DFT results

β-N4Si3, S_N defect, in its lowest form at each charge; HSE (remark: not checked against measurements); P_min (q = -3, EF at VBM), lowest principal value of the elastic dipole tensor Pij (P > 0 for expansion) -10.3 eV; middle eigenvalue of the elastic dipole tensor, charge state -3, EF at the valence band maximum (positive for lattice expansion) -1.1 eV; maximum eigenvalue of the elastic dipole tensor Pij for q = -3 and EF = E_VBM (positive = expansive) 23.6 eV
diamond cubic Si (Fd-3m), interstitial Ge, in its lowest form at each charge; DD-r²SCAN; lowest principal elastic dipole moment at charge 0 (positive sign: defect expands the lattice) 4.3 eV; intermediate eigenvalue of the elastic dipole tensor in charge state 0 (positive for lattice expansion) 7.3 eV; maximum eigenvalue of the elastic dipole tensor Pij for q = 0 (positive = expansive) 16.5 eV
4H-CSi, N_i defect, in its lowest form at each charge; DD-r²SCAN (remark: not checked against measurements); lowest principal elastic dipole moment at charge 0 (positive sign: defect expands the lattice) 8.8 eV; intermediate eigenvalue of the elastic dipole tensor in charge state 0 (positive for lattice expansion) 8.8 eV; maximum eigenvalue of the elastic dipole tensor Pij for q = 0 (positive = expansive) 32.3 eV
beta-Ga2O3 (No. 12), (V_Ga–Ge_Ga) defect complex, in its lowest form at each charge; r²SCAN (remark: the supercell may bias an open shell's anisotropy; not checked against measurements); lowest principal elastic dipole moment at charge 0 (positive sign: defect expands the lattice) -18.2 eV; intermediate eigenvalue of the elastic dipole tensor in charge state 0 (positive for lattice expansion) -6.4 eV; maximum eigenvalue of the elastic dipole tensor Pij for q = 0 (positive = expansive) 1.9 eV
wurtzite AlN (P63mc), Fe on Al's site, in its lowest form at each charge; DD-r²SCAN (remark: not checked against measurements); P_min (q = -1, EF at VBM), lowest principal value of the elastic dipole tensor Pij (P > 0 for expansion) 0.7 eV; middle eigenvalue of the elastic dipole tensor, charge state -1, EF at the valence band maximum (positive for lattice expansion) 11.3 eV; maximum eigenvalue of the elastic dipole tensor Pij for q = -1 and EF = E_VBM (positive = expansive) 11.3 eV
θ-Al2O3 (C2/m), interstitial As, in the lowest form on its migration path; HSE (remark: a rival form or path lies close; not checked against measurements); P_min (q = -1, EF at VBM), lowest principal value of the elastic dipole tensor Pij (P > 0 for expansion) 30.0 eV; middle eigenvalue of the elastic dipole tensor, charge state -1, EF at the valence band maximum (positive for lattice expansion) 32.0 eV; maximum eigenvalue of the elastic dipole tensor Pij for q = -1 and EF = E_VBM (positive = expansive) 44.4 eV
HfO2 (Pca21), F on O's site next to a vacancy of O, in its lowest form at each charge; HSE (remark: not checked against measurements); P_min (q = -1, EF at VBM), lowest principal value of the elastic dipole tensor Pij (P > 0 for expansion) -3.6 eV; middle eigenvalue of the elastic dipole tensor, charge state -1, EF at the valence band maximum (positive for lattice expansion) 3.1 eV; maximum eigenvalue of the elastic dipole tensor Pij for q = -1 and EF = E_VBM (positive = expansive) 5.5 eV
GaInO4Zn (No. 10), (F_i–Al_Ga) defect complex, with its cations ordered, in its lowest form at each charge; HSEsol (remark: the supercell may bias an open shell's anisotropy; not checked against measurements); lowest principal elastic dipole moment at charge 0 (positive sign: defect expands the lattice) 2.5 eV; intermediate eigenvalue of the elastic dipole tensor in charge state 0 (positive for lattice expansion) 11.0 eV; maximum eigenvalue of the elastic dipole tensor Pij for q = 0 (positive = expansive) 12.9 eV
C (No. 227), H_i defect, in its lowest form at each charge; HSEsol; P_min (q = +1, EF at VBM), lowest principal value of the elastic dipole tensor Pij (P > 0 for expansion) 5.7 eV; middle eigenvalue of the elastic dipole tensor, charge state +1, EF at the valence band maximum (positive for lattice expansion) 6.1 eV; maximum eigenvalue of the elastic dipole tensor Pij for q = +1 and EF = E_VBM (positive = expansive) 16.6 eV
GaN, V_Ga defect, in its lowest form at each charge; r²SCAN (remark: the spin is unsure; not checked against measurements); P_min (q = +1, EF at VBM), lowest principal value of the elastic dipole tensor Pij (P > 0 for expansion) 5.8 eV; middle eigenvalue of the elastic dipole tensor, charge state +1, EF at the valence band maximum (positive for lattice expansion) 7.9 eV; maximum eigenvalue of the elastic dipole tensor Pij for q = +1 and EF = E_VBM (positive = expansive) 7.9 eV
Ru, Ir_Ru defect; GGA-PBEsol (remark: this method missed its lab check); lowest eigenvalue of the elastic dipole tensor (positive for lattice expansion) 1.3 eV; middle principal value of the elastic dipole tensor Pij (positive = expands the crystal) 1.3 eV; P1 (elastic dipole principal values ordered P1 ≥ P2 ≥ P3, positive for dilatation of the crystal) 1.7 eV